DFT results

| crystal | space group | method | result |
|---|---|---|---|
| defect chalcopyrite Ga2ZnS4 | I-4 | derived from HSE06, and from the study of self-trapping (r2SCAN, with the carrier's self-interaction removed), with any spin-orbit correction | theoretical band gap (including any spin-orbit correction) minus the self-trapped hole level depth 2.81 eV |
| Bi2MnTi4 | I4/mcm | r2SCAN meta-GGA | largest atomic magnetic moment 2.33 μB; magnetization 0.08 T; magnitude of the spin polarisation of the Fermi-level density of states 78 %; min(E_non-FM) − E_FM 27 meV per magnetic atom |
| TiMg2O4(2 1 0) | P4122 | r2SCAN meta-GGA | E_surf 1.51 J/m2 |
| Sc10Ge3Sb3 | P-62m | r2SCAN+rVV10 | total magnetic moment per atom 0.00 μB per atom |